Calculated properties

At the r2SCAN+rVV10 level, a-ZrAlON (31 at.% Zr, 6.8 at.% Al, 42.3 at.% O and 19.9 at.% N) (remark: a learned potential made the glass) shows a ρ of 5.193 g/cm³, an E of 146 GPa, an average cation coordination of 5.75, an average bond distance of 2.108 Å and a formation energy per atom of -2.90 eV per atom. According to a learned potential, amorphous As31Te56.6Se12.4 has a ρ of 5.296 g/cm³, a number density of atoms of 30.31 atoms/nm³ and an average coordination number Z of 2.452. According to r2SCAN+rVV10, a-Se-As-S-Sb (24 at.% As, 22 at.% S and 10 at.% Sb, balance Se) (remark: a learned potential made the glass) has a ρ of 4.194 g/cm³, an E of 15.6 GPa, an average bond distance of 2.430 Å and a formation energy per atom of -0.0551 eV per atom. According to a learned potential, amorphous silicon tantalum oxide (Ta/(Si+Ta) = 0.29) has a ρ of 3.546 g/cm³, a number density of atoms of 62.95 atoms/nm³ and a mean coordination of the cations of 4.327. According to r2SCAN+rVV10, amorphous zirconium lanthanum silicon oxide (La/(Zr+La+Si) = 0.3, Si/(Zr+La+Si) = 0.12) (remark: a learned potential made the glass) has a ρ of 5.434 g/cm³, an E of 113 GPa, an average cation coordination of 6.35, an average bond distance of 2.211 Å and a formation energy per atom of -3.63 eV per atom. According to a learned potential, amorphous As18Se82 has a ρ of 4.147 g/cm³, a number density of atoms of 31.92 atoms/nm³ and an average coordination number Z of 2.184. According to r2SCAN+rVV10, amorphous zirconium silicon hafnium tantalum oxide (Si/(Zr+Si+Hf+Ta) = 0.28, Hf/(Zr+Si+Hf+Ta) = 0.23, Ta/(Zr+Si+Hf+Ta) = 0.08) (remark: a learned potential made the glass) has a ρ of 5.600 g/cm³, an E of 106 GPa, an average cation coordination of 5.54, an average bond distance of 2.003 Å and a formation energy per atom of -3.40 eV per atom. At the r2SCAN+rVV10 level, amorphous aluminum zirconium magnesium oxide (Zr/(Al+Zr+Mg) = 0.24, Mg/(Al+Zr+Mg) = 0.14) (remark: a learned potential made the glass) shows a ρ of 3.805 g/cm³, an E of 141 GPa, an average cation coordination of 4.96, an average bond distance of 1.929 Å and a formation energy per atom of -3.31 eV per atom. According to r2SCAN+rVV10, amorphous silicon magnesium zirconium aluminum oxide (Mg/(Si+Mg+Zr+Al) = 0.19, Zr/(Si+Mg+Zr+Al) = 0.15, Al/(Si+Mg+Zr+Al) = 0.11) (remark: a learned potential made the glass) has a ρ of 3.051 g/cm³, an E of 88.2 GPa, an average cation coordination of 4.45, an average bond distance of 1.818 Å and a formation energy per atom of -3.09 eV per atom. At the a learned potential level, a-Si-Ti-O (cation ratio Si:Ti = 90:10) shows a ρ of 2.229 g/cm³, a number density of atoms of 64.88 atoms/nm³ and a mean coordination of the cations of 4.015. According to r2SCAN+rVV10, a-Ti-Si-O (cation ratio Ti:Si = 61:39) (remark: a learned potential made the glass) has a ρ of 3.103 g/cm³, an E of 76.1 GPa, an average cation coordination of 4.71, an average bond distance of 1.798 Å and a formation energy per atom of -3.13 eV per atom. According to r2SCAN+rVV10, amorphous Ta60Sr40 oxide (remark: a learned potential made the glass) has a ρ of 6.647 g/cm³, an E of 68.6 GPa, an average cation coordination of 6.23, an average bond distance of 2.248 Å and a formation energy per atom of -3.20 eV per atom. According to r2SCAN+rVV10, amorphous tantalum hafnium oxide (Hf/(Ta+Hf) = 0.32) (remark: a learned potential made the glass) has a ρ of 7.803 g/cm³, an E of 96.4 GPa, an average cation coordination of 5.86, an average bond distance of 2.011 Å and a formation energy per atom of -3.21 eV per atom. At the a learned potential level, a-Se-Te-Ga-Si (12.3 at.% Te, 10 at.% Ga and 8 at.% Si, balance Se) shows a ρ of 4.252 g/cm³, a number density of atoms of 32.03 atoms/nm³ and an average coordination number Z of 2.409. According to r2SCAN+rVV10, amorphous tin indium gallium tungsten oxide (In/(Sn+In+Ga+W) = 0.3, Ga/(Sn+In+Ga+W) = 0.22, W/(Sn+In+Ga+W) = 0.17) (remark: a learned potential made the glass) has a ρ of 6.419 g/cm³, an E of 97.3 GPa, an average cation coordination of 5.39, an average bond distance of 2.024 Å and a formation energy per atom of -1.91 eV per atom. According to r2SCAN+rVV10, amorphous tantalum strontium niobium oxide (Sr/(Ta+Sr+Nb) = 0.21, Nb/(Ta+Sr+Nb) = 0.17) (remark: a learned potential made the glass) has a ρ of 6.573 g/cm³, an E of 79.9 GPa, an average cation coordination of 6.00, an average bond distance of 2.124 Å and a formation energy per atom of -3.09 eV per atom. At the r2SCAN+rVV10 level, a-HfYAlON (25.1 at.% Hf, 9.2 at.% Y, 5.6 at.% Al, 35.5 at.% O and 24.6 at.% N) (remark: a learned potential made the glass) shows a ρ of 7.923 g/cm³, an E of 138 GPa, an average cation coordination of 5.58, an average bond distance of 2.142 Å and a formation energy per atom of -2.81 eV per atom. At the r2SCAN+rVV10 level, a-SiBON (33.5 at.% Si, 5.9 at.% B, 30.3 at.% O and 30.3 at.% N) (remark: a learned potential made the glass) shows a ρ of 2.646 g/cm³, an E of 153 GPa, an average cation coordination of 3.85, an average bond distance of 1.661 Å and a formation energy per atom of -1.86 eV per atom. At the r2SCAN+rVV10 level, amorphous zinc tin aluminum oxide (Sn/(Zn+Sn+Al) = 0.24, Al/(Zn+Sn+Al) = 0.07) (remark: a learned potential made the glass) shows a ρ of 5.840 g/cm³, an E of 108 GPa, an average cation coordination of 4.70, an average bond distance of 2.006 Å and a formation energy per atom of -1.75 eV per atom. According to DFT-r2SCAN, amorphous Co-Fe-B alloy (28 at.% Fe and 16 at.% B, balance Co) (remark: a learned potential made the glass) has a ρ of 8.109 g/cm³, an average atomic coordination of 12.4, an average bond distance of 2.456 Å and a formation energy per atom of 0.0222 eV per atom. According to r2SCAN+rVV10, a-Ge-Se-Sb-Te (28 at.% Se, 17 at.% Sb and 10 at.% Te, balance Ge) (remark: a learned potential made the glass) has a ρ of 5.254 g/cm³, an E of 35.1 GPa, an average atomic coordination of 3.12, an average bond distance of 2.582 Å and a formation energy per atom of -0.00803 eV per atom. According to r2SCAN+rVV10, a-Ge-Se-As-S (24 at.% Se, 17 at.% As and 9 at.% S, balance Ge) (remark: a learned potential made the glass) has a ρ of 4.633 g/cm³, an E of 38.5 GPa, an average atomic coordination of 3.20, an average bond distance of 2.455 Å and a formation energy per atom of -0.0342 eV per atom. At the r2SCAN+rVV10 level, amorphous yttrium hafnium strontium oxide (Y0.8Hf0.14Sr0.06O1.54) (remark: a learned potential made the glass) shows a ρ of 5.631 g/cm³, an E of 107 GPa, an average cation coordination of 6.05, an average bond distance of 2.271 Å and a formation energy per atom of -3.77 eV per atom. According to r2SCAN+rVV10, amorphous lanthanum hafnium aluminum oxide (Hf/(La+Hf+Al) = 0.28, Al/(La+Hf+Al) = 0.18) (remark: a learned potential made the glass) has a ρ of 6.688 g/cm³, an E of 102 GPa, an average cation coordination of 6.23, an average bond distance of 2.290 Å and a formation energy per atom of -3.66 eV per atom.